Calculated properties

The (11-20) surface of Pd2AuAgSn4 (P-3m1) (10.4 Å film) was studied in GAM, where its electronic density of states near the Fermi level (within about 0.2 eV) equals 0.422 states/eV per atom.

Within r2SCAN+D3(BJ), LaAlWO$_{6}$ (11-20) (P312) (thickness t = 10.1 Å) is found to have an E$_{vac}$ − E$_{VBM}$ of 7.26 eV.

O-site N (site 3 of 3) in Na$_{3}$InP$_{2}$O$_{8}$ (C2/m) (1 out of 24) was studied in MACE-MPA-0+D3(BJ) (machine-learned potential), where its substitutional energy equals 4.63 eV.

Within BLYP, Mn$_{2}$Al$_{3}$Ga$_{3}$ (C222) is found to have an electronic density of states near the Fermi level (within about 0.4 eV) of 0.420 states/eV per atom, a spin polarization around the Fermi energy of 33.76 % and a maximum local spin moment of 2.129 Bohr magnetons.

Te-site Bi (site 3 of 3) in HfZr$_{2}$Se$_{3}$Te$_{3}$ (P3m1) (1 out of 12) was studied in r2SCAN+D3(BJ), where its substitutional energy equals 1.69 eV.

Ru$_{2}$Co$_{3}$Ni$_{2}$ (010) (Cm) (thickness t = 7.1 Å) was studied in PBEsol, where its γ$_{surf}$ equals 3.01 J/m2.

Within r²SCAN, Ta$_{2}$NbC$_{3}$ (P-3m1) is found to have a mean atomic volume of 11.2 Å³ per atom.

Within PBEsol, TeSO$_{4}$ (100) (Ima2) (thickness t = 9.9 Å) is found to have an E$_{vac}$ − E$_{VBM}$ of 6.29 eV.

Within HSE06, Al-site Zn (8-fold site) in HfNi$_{4}$Al$_{3}$ (R-3m) (1 out of 12) is found to have an electronic density of states near the Fermi level (within about 0.4 eV) of 0.375 states/eV per atom.

Zr substituting for Y (10-fold site) in Y3Pd2 (R-3) (1 in 18) was studied in r2SCAN+SOC, where its electronic density of states near the Fermi level (within about 0.4 eV) equals 0.959 states/eV per atom.

A film, in (110) orientation, of PtZnIn (around 11 angstroms thick, outermost indium swapped out for tin) was studied in HSE06, where its computed band gap equals 0.00 eV.

Sn-site Sc in 4H-SnS$_{2}$ (1 out of 8) was studied in r2SCAN+D3(BJ), where its a-axis length equals 3.682 angstrom, its lattice parameter c equals 11.47 angstrom, its average distance from the dopant site to its 6 nearest neighbors equals 2.574 angstrom and its atomic volume change ΔΩ/Ω$_{0}$ equals -2.511 %.

MnFe$_{4}$ (0001) (R-3m) (thickness t = 12.1 Å) was studied in WC, where its net spin moment equals 1.97 μB per atom.

CrTaC$_{2}$ (110) (P4/mmm) (thickness t = 4.3 Å) was studied in LDA, where its electronic density of states near the Fermi level (within about 0.2 eV) equals 0.704 states/eV per atom.

Within r²SCAN, HfPdNiAl (11-20) (P-3m1) (thickness t = 10.4 Å) is found to have a mean NN distance of 2.498 angstrom, an extent of the slab's atomic coordinates along the surface normal of 8.480 angstrom and a minimum interatomic distance of 2.398 angstrom.

Within r²SCAN, O-site Se (site 2 of 4) in CaTe$_{3}$O$_{8}$ (C2/c) (1 out of 16) is found to have a substitutional energy of 3.41 eV.

Mn substituting for Fe in UFe2Si2 (I4/mmm) (1 in 10) was studied in SevenNet-0 (machine-learned potential), where its substitutional energy equals 0.32 eV.

Within LDA, CsRb$_{3}$Br$_{4}$F$_{4}$ (Amm2) is found to have a computed band gap of 2.20 eV.

Cd substituting for Au in Y5Rh2Au (Fmmm) (1 in 4) was studied in r2SCAN+SOC, where its electronic density of states near the Fermi level (within about 0.4 eV) equals 0.824 states/eV per atom.

Ge$_{2}$BiSbSe$_{5}$ (Cm) was studied in GW (G0W0@HSE06), where its computed band gap equals 0.53 eV.

β-Ta$_{2}$N was studied in TM, where its electronic density of states near the Fermi level (within about 0.4 eV) equals 0.367 states/eV per atom.

The (010) surface of BaZnO2 (Pna21) (3.7 Å film) was studied in r²SCAN, where its EA equals 1.10 eV.

BaCaPb (Pnma) was studied in HSE12s, where its computed E$_{g}$ (direct) equals 0.590 eV.

Within vdW-DF3-opt2, BaRh$_{2}$Zn$_{2}$ (100) (I4/mmm) (thickness t = 11.2 Å) is found to have a work function of 3.86 eV.

Within LDA, a film, in (110) orientation, of TiW$_{2}$Mn (thickness t ≈ 9 Å) is found to have a work function of 4.96 eV.

Within PET-MAD-S 1.6 (machine-learned potential), Hf2ZrW3N6 (P3) is found to have a mean atomic volume of 11.6 Å³ per atom.

Sc$_{3}$RhNi$_{2}$Sn$_{3}$ (P-62m) was studied in PET-OMat-S (machine-learned potential), where its lowest optical-branch frequency at the BZ center (negative for an imaginary mode) equals 93.19 cm^-1.

In substituting for Ge in Cs2GeSb2 (C2/c) (1 in 6) was studied in PET-OMat-S (machine-learned potential), where its substitutional energy equals -0.22 eV.

Co substituting for Mn in MnPd5S (P4/mmm) (1 in 4) was studied in optPBE-vdW, where its electronic density of states near the Fermi level (within about 0.4 eV) equals 0.567 states/eV per atom, its spin polarization around the Fermi energy equals -8.56 %, its net spin magnetisation per cell equals 17.28 Bohr magnetons and its maximum local spin moment equals 4.057 Bohr magnetons.

Within r²SCAN, Ca$_{9}$Ag$_{18}$Cd$_{2}$Ga$_{16}$ (I4mm) (close dopant pair) is found to have an a-axis length of 13.20 angstrom, a lattice parameter c of 10.78 angstrom and a minimum distance between the two cadmium atoms of 2.728 angstrom.

A film, in (110) orientation, of Mg$_{2}$YAg (around 7 angstroms thick, outermost magnesium swapped out for indium) was studied in HSE06, where its electronic density of states near the Fermi level (within about 0.2 eV) equals 0.445 states/eV per atom.

Within r2SCAN+D3(BJ)-ATM, a neutral Zn vacancy (site 2 of 3) in Sr2Zn4InAl3 (P-4m2) (30-atom cell) is found to have an electronic density of states near the Fermi level (within about 0.4 eV) of 0.380 states/eV per atom.